When Ni7Sb [P-6m2] is calculated with SevenNet-0 (machine-learned potential), the elastic constant C44 is 47.59 GPa, the Poisson's ratio (Hill average) is 0.377, the longitudinal speed of sound in a polycrystal is 5.416 km/s, the transverse speed of sound in a polycrystal is 2.403 km/s and the elastic Debye temperature is 354.8 K. When Pd4In3 [I4/mmm] is calculated with MACE-MPA-0 (machine-learned potential), the elastic constant C44 is 33.12 GPa and the Poisson's ratio (Hill average) is 0.406. When Pd6HfGe4 [P-6m2] is calculated with PET-OMat-S (machine-learned potential), the elastic constant C44 is 52.71 GPa, the Poisson's ratio (Hill average) is 0.400, the longitudinal speed of sound in a polycrystal is 4.298 km/s, the transverse speed of sound in a polycrystal is 1.757 km/s and the elastic Debye temperature is 233.6 K. We ran PET-MAD-S 1.6 (machine-learned potential) on Ba3LiMg4 [P4/mmm] and found that its elastic constant C44 is 13.21 GPa, its Poisson's ratio (Hill average) is 0.259, its longitudinal speed of sound in a polycrystal is 3.032 km/s, its transverse speed of sound in a polycrystal is 1.730 km/s and its elastic Debye temperature is 172.8 K. When V5CN4 [R-3m] is calculated with MACE-MPA-0 (machine-learned potential), the elastic constant C44 is 108.4 GPa, the Poisson's ratio (Hill average) is 0.357, the longitudinal speed of sound in a polycrystal is 8.116 km/s, the transverse speed of sound in a polycrystal is 3.823 km/s and the elastic Debye temperature is 624.5 K. We ran PET-OMat-S (machine-learned potential) on RuGe [P6/mmm] and found that its elastic constant C44 is 81.59 GPa and its Poisson's ratio (Hill average) is 0.327. We ran HSE06 on PoCl2 [P4/mmm] (started as Pmmm) and found that its elastic constant C44 is -20.70 GPa and its energy relative to the P4/mmm structure is -1.39 meV/atom. We ran PET-OMat-S (machine-learned potential) on TiPtNi2Ge2 [P4mm] and found that its elastic constant C44 is 45.12 GPa, its Poisson's ratio (Hill average) is 0.362, its longitudinal speed of sound in a polycrystal is 4.786 km/s, its transverse speed of sound in a polycrystal is 2.225 km/s and its elastic Debye temperature is 308.7 K. When Mg2HgS2Te [I-4m2] is calculated with PET-OMat-S (machine-learned potential), the elastic constant C44 is 19.65 GPa, the Poisson's ratio (Hill average) is 0.349, the longitudinal speed of sound in a polycrystal is 3.875 km/s, the transverse speed of sound in a polycrystal is 1.866 km/s and the elastic Debye temperature is 206.2 K. When Cd5Hg2S7 [R3m] is calculated with Stillinger-Weber (force field), the elastic constant C44 is 32.86 GPa, the Poisson's ratio (Hill average) is 0.260, the longitudinal speed of sound in a polycrystal is 4.434 km/s, the transverse speed of sound in a polycrystal is 2.524 km/s and the elastic Debye temperature is 285.9 K. We ran PBEsol on MgNa2SnSe4 [I-4] and found that its elastic constant C44 is 11.12 GPa. When strontium dichloride [R-3m] is calculated with PET-OMat-S+D3(BJ) (machine-learned potential), the elastic constant C44 is 21.48 GPa and the Poisson's ratio (Hill average) is 0.219. In experiments on SrCl2 (Fm-3m), the Poisson's ratio is 0.292. We ran MACE-MPA-0 (machine-learned potential) on MnSnCl6 [P312] (remark: not the ground state) and found that its elastic constant C44 is 13.95 GPa, its Poisson's ratio (Hill average) is 0.279, its longitudinal speed of sound in a polycrystal is 3.959 km/s, its transverse speed of sound in a polycrystal is 2.191 km/s and its elastic Debye temperature is 249.1 K. When Sr2RuPbO6 [P4/mmm] is calculated with SevenNet-l3i5 (machine-learned potential), the elastic constant C44 is 38.27 GPa, the Poisson's ratio (Hill average) is 0.302, the longitudinal speed of sound in a polycrystal is 5.395 km/s, the transverse speed of sound in a polycrystal is 2.871 km/s and the elastic Debye temperature is 394.1 K. When GeSi4C5 [P3m1] is calculated with PET-MAD-S 1.6 (machine-learned potential), the elastic constant C44 is 147.4 GPa, the Poisson's ratio (Hill average) is 0.172, the Vickers hardness (empirical estimate) is 25.77 GPa, the longitudinal speed of sound in a polycrystal is 10.63 km/s, the transverse speed of sound in a polycrystal is 6.691 km/s and the elastic Debye temperature is 996.0 K. When CdZrN2 [P3m1] is calculated with PET-MAD-S 1.6 (machine-learned potential), the elastic constant C44 is 14.00 GPa, the Poisson's ratio (Hill average) is 0.368, the longitudinal speed of sound in a polycrystal is 5.768 km/s, the transverse speed of sound in a polycrystal is 2.638 km/s and the elastic Debye temperature is 368.5 K.